Calculated properties

We ran PBEsol on GdGa3O6 (C2/m) (remark: doubtful: the cell and its end members may not have kept one structure) and found that its enthalpy of mixing ΔH_mix from the C2/m end members Ga2O3 and Gd2O3 is 74.51 meV atom⁻¹.

When Sn2AsTe (R-3m) is calculated with PBEsol, the E_f is -0.2 eV per atom.

We ran PBEsol on Sn2Ge3Se2Te2S (Cm) and found that its mean atomic volume is 25 Å³ per atom.

We ran MS-B86bl on K2PdS2 (Cmc21) and found that its E_f is -0.9 eV per atom.

We ran HSE06 on Zn5S2Te3 (Imm2) and found that its mean atomic volume is 25 Å³ per atom.

We ran r²SCAN on Ca6MgCd3Ga2 (I4mm) and found that its theoretical density is 3.797 g/cc, its mean nearest-neighbor separation is 3.237 angstrom, its lattice parameter a is 5.315 angstrom, its cell length c is 22.96 angstrom and its mean distance between the gallium site and the 8 closest atoms is 3.189 angstrom.

We ran HSE06 on RbIrF6 (R-3m) and found that its mean atomic volume is 17 Å³ per atom.

When Y2In2S (R-3m) (-1% biaxial strain parallel to (0001)) is calculated with r²SCAN, the lowest zone-center optical phonon frequency (negative if imaginary) is 48.90 cm-1.